First-principles data

We ran DFT-r2SCAN on Mg diffusion along the Σ5 (310)[001] symmetric tilt grain boundary in fcc Al (remark: this method missed its lab check) and found that its E_seg relative to the most stable bulk Al site (negative = bound) is -0.60 eV.